monoclinic HfSn2S5Se in Cm, 2D form, layer count 1; LDA (remark: doubtful); electron affinity: 5.89 eV
tetragonal ordered CdS0.5Se0.5 in P-4m2, point defect V_Se^0, 32-atom supercell at +1.5% equibiaxial strain parallel to (001), pure elements as reservoirs; LDA (remark: doubtful: it includes the strain energy of another functional's geometry); defect formation enthalpy ΔHf: 3.00 eV
(11-20)-oriented rhombohedral In3Ga2P2As3 surface in R3m, 8.3 Å thick film; PBEsol; IP: 5.08 eV
NbWMo2S8 in P1; LDA; density of states N(E) averaged over approximately EF ± 0.4 eV: 0.239 states/eV per atom
1T-SnSSe, point defect Br_S, 1/9 substitution; r2SCAN+D3(BJ); ΔE_sub: 0.01 eV
(10-10)-oriented 2H-LiNbS2 surface, 11.5 Å thick film; PBE (remark: doubtful: it includes the strain energy of another functional's geometry); surface energy σ: 1.47 J/m²
tetragonal ordered Ge0.5Si0.5O2 in I-4; r2SCAN; volume per atom: 15.3 Å3/atom
trigonal tungsten sulfoselenide in P-3m1, point defect V_S^0 (site 1 of 2), 36 atoms per supercell; PBE+D3(BJ); average outward displacement of the defect's nearest neighbors: -0.028 Å; maximum host-atom displacement Δr_max: 0.040 Å
monoclinic BaNCSCl in P21/m, point defect As_C, x_As = 12.5%; PBEsol; total spin magnetic moment of the cell: 1 Bohr magnetons; maximum local spin moment: 0.354 Bohr magnetons
trigonal InGa2As3 in P3m1, point defect Sn_As (site 5 of 6), 1/18 substitution; PBE+D3(BJ) (remark: doubtful: it includes the strain energy of another functional's geometry); ΔE_sub: 1.45 eV
Mg5CdO6 in C2/m, (100) surface, 13.9 Å film; PBE+D3; calculated band-gap energy: 1.02 eV
(110)-oriented cubic ruthenium dioxide surface in Pa-3, 6.8 Å thick film; PBEsol; work function φ: 4.89 eV [measured: RuO2 (P42/mnm): work function 5 eV (approximate, electrode)]
orthorhombic NbWO4 in Cmmm; PET-MAD-S 1.6 (machine-learned potential); bulk modulus B0: 254 GPa
PbGe3 in P-4m2, neutral Pb vacancy, 32-atom cell, Ge-rich; r2SCAN (remark: doubtful: it includes the strain energy of another functional's geometry); defect formation enthalpy ΔHf: 2.79 eV
ZrBr3 in P63/mcm; PBE+D3(BJ); lattice constant a: 6.722 Å; c-axis length: 6.177 Å [measured: a = 6.75, c = 6.31 Å (hexagonal, X-ray powder diffraction)]
HfO2 in Pca21, (100) surface, 7.9 Å film; PBE; electron affinity: 2.88 eV [measured: HfO2 (phase not stated): electron affinity 2.5 eV]
Li9PN2 in R-3m; PBEsol; transverse wave speed cT in a polycrystalline solid: 4.217 km s⁻¹; elastic Debye temperature θD: 587.5 K
(010)-oriented orthorhombic zirconium digermanide surface in Cmcm, 14.9 Å thick film; PBE; work function φ: 4.15 eV
(010)-oriented monoclinic Y2Al3SnSi surface in Cm, 10.3 Å thick film; PBEsol; surface energy σ: 1.24 J/m²
ScYO3 in C2/m; MACE-MPA-0+D3(BJ) (machine-learned potential); volume per atom: 12.4 Å3/atom
GeSi5 in Imm2, (100) surface, 7.7 Å film, hydrogen-capped; PBEsol; z_max − z_min of the non-H nuclei in the slab: 5.810 Å; smallest separation between two non-hydrogen atoms: 2.343 Å
tetragonal ordered W0.5Mo0.5O3 in P4mm; PBE; calculated energy gap between occupied and unoccupied states: 0.187 eV; calculated width of the largest electronic gap close to EF: 0.208 eV
(010)-oriented orthorhombic Ba3Al2Si2 surface in Immm, 10.2 Å thick film; vdW-DF-cx; calculated band-gap energy: 0.00 eV
rhombohedral ordered AlSe0.5S0.5 in R3m, 2D form, 3-layer; PBEsol+D3 (remark: doubtful); IP: 6.02 eV
cobalt monosilicide, (001) thin film, thickness of about 9 Å, with substitution of the outermost Co by Pd; PBE; N(EF): 0.356 states/eV per atom
(100)-oriented tetragonal TaGa3 surface in I4/mmm, 3.8 Å thick film; PBE; density of states N(E) averaged over approximately EF ± 0.2 eV: 0.775 states/eV per atom
rhombohedral gallium telluride in R3m, 2D form, 4-layer; PBE+D3(BJ) (remark: doubtful); IP: 4.64 eV [measured: GaTe (C2/m): ionisation energy 4.95 eV]
Sn3S5Se in Cm, sheet, 1 layer; PBE+D3(BJ); hole effective mass mh* harmonically averaged over directions: 0.444 m_0
cubic CsRbSnCl6 in F-43m; LDA (remark: doubtful: it includes the strain energy of another functional's geometry); ΔE_mix vs. Fm-3m Cs2SnCl6 and Fm-3m Rb2SnCl6: 2.120 meV atom⁻¹
(110)-oriented chalcopyrite copper indium diselenide surface in I-42d, 8.1 Å thick film; LDA (remark: doubtful: it includes the strain energy of another functional's geometry); surface energy σ: 0.51 J/m²
A15 V3Ge in Pm-3n, Si substituting for Ge, 1 in 8; PBEsol; density of states N(E) averaged over approximately EF ± 0.4 eV: 1.264 states/eV per atom
Si3CGe2 in Cm, N substituting for C (site 2 of 2), 1 in 6; r2SCAN; ΔE_sub: -1.27 eV